First-principles data

| Crystal | Space group | System | Method | Calculated electronic band gap [eV] |
|---|---|---|---|---|
| HfZr2PtAu2Al3 | Amm2 | -4.5% biaxial strain in the (001) plane, other dimensions held | optB88-vdW | 0.00 |